{"formula": "HCOO adsorbed on the Mo (110) facet", "xc": "rev-vdW-DF2", "remark": "this method missed its lab check", "formation energy relative to H₂O(g), CH₄(g) and H₂(g) [eV]": -0.16}
{"formula": "CH₂NC(CH₃)NCH₂* on the Ni-terminated δ-Ni₂Si(100) surface (axes b < a < c)", "xc": "r2SCAN+rVV10//rev-vdW-DF2", "remark": "the same calculation in rev-vdW-DF2 missed its lab check", "formation energy relative to CH₄(g), NH₃(g) and H₂(g) [eV]": 4.75}
{"formula": "interstitial H near the interface of amorphous HfO2 on amorphous SiO2", "case": "2.1 Å into the amorphous SiO2 from interface 1, bonded to 1 O at charge +1, bonded to 1 Hf + 1 Si at charge -1, Fermi level at the VBM of amorphous HfO2, against H2 molecules", "xc": "r2SCAN", "remark": "one site in one model; not converged with the cell's size; its depth differs with its charge; not checked against measurements", "ΔEf, charge state -1 [eV]": 3.44}
{"formula": "MoO(NH2)Cl2 adsorbed on Mo/N-terminated β-Mo2N(001)", "xc": "r2SCAN+rVV10//rev-vdW-DF2", "remark": "the same calculation in rev-vdW-DF2 missed its lab check", "formation energy w.r.t. Mo(s) + HCl(g) + NH₃(g) + H₂O(g) + H₂(g) [eV]": -6.22}
{"formula": "Cl at an interstitial site in amorphous In-Ga-Zn oxide (In:Ga:Zn = 1:3:6 at. ratio)", "case": "at a site where it rests at charge -1 as a chloride ion, with Cl bonded to In at 2.46 Å, Zn at 2.50 Å, Zn at 2.53 Å, Zn at 2.73 Å, Fermi level at the conduction band minimum, against ½Cl2", "xc": "r2SCAN", "remark": "a learned potential made the glass; not checked against measurements; one site in one model", "ΔEf (charge -1) [eV]": -1.44}
{"formula": "O-site Cl dopant in amorphous InGaZnO (In/Ga/Zn = 2/1/1)", "case": "O position with an original first shell of Ga at 1.84 Å, Zn at 1.86 Å and In at 2.14 Å, EC − EF = 0, w.r.t. ½Cl₂ and ½O₂", "xc": "HISS", "remark": "a learned potential made the glass; not checked against measurements; one site in one model", "ΔEf (charge -1) [eV]": 2.20}
{"formula": "TiCp(NH)Cl2 adsorbed on N/Ti-terminated TiN(100)", "xc": "RPBE//rev-vdW-DF2", "remark": "the same calculation in rev-vdW-DF2 missed its lab check; some starts fell apart, so it may be short-lived", "formation energy w.r.t. Ti(s) + CH₄(g) + HCl(g) + NH₃(g) + H₂(g) [eV]": 2.19}
{"formula": "O-site Cl dopant in amorphous InGaZnO (In/Ga/Zn = 1/4/1)", "case": "O site, pre-defect bonds to Ga of 1.83/1.92/2.15 Å, EF = EC, vs. ½Cl₂ and ½O₂", "xc": "HSE06 (relaxed in HSE06)", "remark": "a learned potential made the glass; not checked against measurements; one site in one model", "ΔEf (charge +1) [eV]": 2.32}
{"formula": "Ni(CH₃N(CH₂)CH₂CH₂N(CH₃)CH₃)Cl₂/NiAl(110) (Al/Ni-terminated)", "xc": "optB88-vdW//rev-vdW-DF2", "remark": "the same calculation in rev-vdW-DF2 missed its lab check; some starts fell apart, so it may be short-lived", "formation energy w.r.t. Ni(s) + CH₄(g) + NH₃(g) + HCl(g) + H₂(g) [eV]": 3.24}
{"formula": "Co(tmeda) adsorbed on Si-terminated CoSi2(111) precovered with 16.1 Si per nm²", "case": "1.12 nm² cell, tmeda: tetramethylethylenediamine", "xc": "r2SCAN+rVV10//rev-vdW-DF2", "remark": "the same calculation in rev-vdW-DF2 missed its lab check on clean surfaces", "reaction energy to form it from solid cobalt and gaseous CH₄, NH₃ and H₂ [eV]": 5.05, "weakening of adsorption relative to the clean surface (positive if weaker) [eV]": 0.66}
{"formula": "NH2 adsorbed on Rh(111) precovered with 1.9 (EtCp) per nm²", "case": "1.57 nm² cell", "xc": "optB88-vdW//rev-vdW-DF2", "remark": "the same calculation in rev-vdW-DF2 missed its lab check on clean surfaces", "ΔEf [NH₃(g)/H₂(g) reference] [eV]": -0.26}
{"formula": "SiClF₂ on the Mo/Si-terminated (110) surface of tetragonal MoSi₂", "xc": "optB88-vdW//rev-vdW-DF2", "remark": "the same calculation in rev-vdW-DF2 missed its lab check", "formation energy relative to HF(g), SiH₄(g), HCl(g) and H₂(g) [eV]": -4.82}
{"formula": "NH2NH adsorbed on Ru(0001) precovered with 1.9 chd per nm²", "case": "1.59 nm² cell, chd: 1,3-cyclohexadiene", "xc": "rev-vdW-DF2", "remark": "this method missed its lab check on clean surfaces", "ΔEf [NH₃(g)/H₂(g) reference] [eV]": 0.38}
{"formula": "O interstitial in an amorphous In-Ga mixed oxide (In:Ga = 3:1 by moles of metal)", "case": "at a site where it rests at charge 0 as a peroxide ion, with O bonded to In at 2.12 Å, In at 2.13 Å, In at 2.63 Å, and O bonded to In at 2.16 Å, In at 2.41 Å, In at 2.54 Å, Fermi level at the conduction band minimum, against ½O2", "xc": "HSE06", "remark": "a learned potential made the glass; not checked against measurements, and a related check on crystals missed; one site in one model", "ΔEf (charge 0) [eV]": 0.88, "ΔEf (charge -2) [eV]": -0.14}
{"formula": "self-trapped-hole peroxide state (q = +2) in a-In-Ga-Zn-O with In:Ga:Zn = 5:1:6", "case": "on atoms within a few Å of an O site at the top of the valence band, originally bonded to Ga at 1.88 Å, Zn at 2.00 Å, In at 2.15 Å, Zn at 2.17 Å, Fermi level at the conduction band minimum, against the perfect film", "xc": "DD-PBE0", "remark": "a learned potential made the glass; not checked against measurements, and a related check on crystals missed; one site in one model; includes a lasting rearrangement of the glass", "ΔEf (charge +2) [eV]": 3.29}
{"formula": "chlorine incorporated in place of oxygen in an amorphous In-Ga-O network (In-to-Ga ratio of 1 to 2)", "case": "mean over sites, Fermi level at the conduction band minimum, against ½Cl₂ and ½O₂", "xc": "HSE06 (relaxed in HSE06)", "remark": "a learned potential made the glass; not checked against measurements", "ΔEf (charge +1) [eV]": 2.21}
{"formula": "CH₃N(CH₂)CH₂CN(CH₃)CH₃ adsorbed on the Ni (111) facet", "xc": "rev-vdW-DF2", "remark": "this method missed its lab check", "formation energy relative to CH₄(g), NH₃(g) and H₂(g) [eV]": 5.19}
{"formula": "CH₂OH adsorbate on Al₃Ti(110), Al-terminated", "xc": "RPBE//rev-vdW-DF2", "remark": "the same calculation in rev-vdW-DF2 missed its lab check", "formation energy relative to CH₄(g), H₂O(g) and H₂(g) [eV]": 1.57}
{"formula": "F_i in a-Ga₂O₃", "case": "site occupied as fluoride at defect charge -1, F shared by two Ga cations 1.89 and 2.07 Å away, electron chemical potential at the CBM, ½F₂ reference state", "xc": "DD-PBE0", "remark": "a learned potential made the glass; not checked against measurements; one site in one model", "ΔEf (charge -1) [eV]": -4.24}
{"formula": "Co/Si-terminated CoSi(100) with adsorbed CoH(PF₃)₃", "xc": "RPBE//rev-vdW-DF2", "remark": "the same calculation in rev-vdW-DF2 missed its lab check", "reaction energy to form it from solid cobalt and gaseous HF, PH₃ and H₂ [eV]": -4.67}
{"formula": "Cl at an interstitial site in amorphous In-Ga-Zn oxide (In:Ga:Zn = 2:1:2 at. ratio)", "case": "vs. ½Cl₂, Fermi level set to the CB edge, relaxed site structure for q = -1: twofold-coordinated chloride, r(Cl–Zn) = 2.26 Å and r(Cl–Ga) = 2.37 Å", "xc": "r2SCAN", "remark": "a learned potential made the glass; not checked against measurements; one site in one model; includes a lasting rearrangement of the glass", "ΔEf (charge -1) [eV]": -0.29}
{"formula": "CCC adsorbate on NiSi₂(111), Si-terminated", "xc": "r2SCAN+rVV10//rev-vdW-DF2", "remark": "the same calculation in rev-vdW-DF2 missed its lab check", "ΔEf [CH₄(g)/H₂(g) reference] [eV]": 7.39}
{"formula": "nitrogen incorporated in place of oxygen in an amorphous In-Zn-O network (In-to-Zn ratio of 2 to 1)", "case": "Fermi level at the conduction band edge, reference states ½N₂ and ½O₂, oxygen site with original nearest neighbors Zn (2.09 Å) and In (2.15, 2.17, 2.21 Å)", "xc": "HSE06 (relaxed in HSE06)", "remark": "a learned potential made the glass; not checked against measurements, and a related check on crystals missed; one site in one model; the glass itself moved as HSE06 relaxed it", "ΔEf (charge +1) [eV]": 4.78, "ΔEf (charge 0) [eV]": 4.71, "ΔEf (charge -1) [eV]": 4.32}
{"formula": "CH3CH2CH2CH2 adsorbed on Al-terminated γ-TiAl(110)", "xc": "r2SCAN+rVV10//rev-vdW-DF2", "remark": "the same calculation in rev-vdW-DF2 missed its lab check; the slab's lower magnetic state isn't used", "ΔEf [CH₄(g)/H₂(g) reference] [eV]": 2.74}